Calculated properties

Compound; Symmetry; Functional; Enthalpy of formation [eV atom⁻¹]
VTl2RbF6; P21/c; r2SCAN+U; -2.7
K3CuCl5; I422; r2SCAN+U+rVV10; -1.7